First-principles data

* ordered Na$_{0.75}$Li$_{0.25}$RuO$_2$ [C2/m]: DFT-r2SCAN D(E) averaged from about 0.4 eV below to about 0.4 eV above E$_F$ 0.487 states/eV per atom, enthalpy of mixing ΔH$_{mix}$ from the Pnnm end members LiRuO$_2$ and NaRuO$_2$ 1.846 meV per atom
* VPt$_3$S$_8$ [P$\bar{3}$m1], $\mathrm{Rh_{Pt}}$ (site 1 of 2), 1/9 substitution: r2SCAN+D3(BJ) D(E) averaged from about 0.4 eV below to about 0.4 eV above E$_F$ 0.337 states/eV per atom, spin polarization near the Fermi level 52.60 %, net spin magnetisation per cell 3.371 Bohr magnetons, largest single-site spin moment (m$_{max}$) 1.373 Bohr magnetons
* Sc3RhIn3Sn2 [P-62m]: TM D(E) averaged from about 0.2 eV below to about 0.2 eV above E$_F$ 0.359 states/eV per atom
* LaAg$_4$Zn [F$\bar{4}$3m], $\mathrm{Ni_{Ag}}$, 1/16 substitution: DFT-HSE06 substitution energy 0.38 eV
* Ni$_4$Al, (001) film, around 7 angstroms thick, outermost aluminum swapped out for gallium: PBEsol+DMFT maximum dynamically screened moment of a d shell in the paramagnetic state 0.320 Bohr magnetons, largest instantaneous d-shell magnetic moment 1.008 Bohr magnetons, m*/m$_{band}$ 2.084
* Hf$_2$MoRu(110) slab [P4/mmm], 11.4 Å slab: DFT-HSE06 theoretical E$_g$ 0.00 eV
* CaYS$_2$ [R$\bar{3}$m], $\mathrm{Ta_{Ca}}$, 1/7 substitution: PET-OMat-S (machine-learned potential) substitution energy 4.20 eV
* Li$_2$RuBr$_6$ [R$\bar{3}$]: rev-vdW-DF2 length of lattice vector a 6.514 angstrom, lattice parameter c 17.85 angstrom, mass density 4.514 g/cm3, average nearest-neighbor distance ⟨d$_{NN}$⟩ 2.540 angstrom, Li–neighbour distance averaged over the 6 closest atoms 2.675 angstrom
* AgNCO [Cmcm], $\mathrm{Cr_{Ag}}$, 12.5% Cr substitution: r2SCAN+D3(BJ) net spin magnetisation per cell 4.998 Bohr magnetons, largest single-site spin moment (m$_{max}$) 3.645 Bohr magnetons
* TiNb$_2$Cu$_{12}$ [I4/m]: PET-OMat-S (machine-learned potential) E$_{form}$ 0.06 eV per atom
* LiH$_2$N, neutral $\mathrm{Va_{H}}$ in a sheet, supercell of 48 atoms: DFT-r2SCAN (remark: doubtful: the result may have an error that comes from the set-up or the analysis) largest single-site spin moment (m$_{max}$) 0.287 Bohr magnetons
* Ti$_3$Ta$_2$Ge$_3$ [P6$_3$/mcm], neutral $\mathrm{C_{i}}$, supercell of 32 atoms: DFT-HSE06 D(E) averaged from about 0.4 eV below to about 0.4 eV above E$_F$ 0.430 states/eV per atom
* LaNiAl [P21/c], Ga substituting for Al, 1 in 8: DFT-r2SCAN substitution energy -0.25 eV
* VHfTaC$_3$(100) slab [I4mm], 4.7 Å slab: HISS+SOC theoretical E$_g$ 0.00 eV
* Y$_5$Ge$_3$ [P6$_3$/mcm], $\mathrm{Sc_{Ge}}$, 16.7% Sc substitution: DFT (LDA) D(E) averaged from about 0.4 eV below to about 0.4 eV above E$_F$ 0.941 states/eV per atom
* ScTiHf$_2$Pd$_{12}$ [I4/mmm]: DFT-PBEsol E$_{form}$ -0.86 eV per atom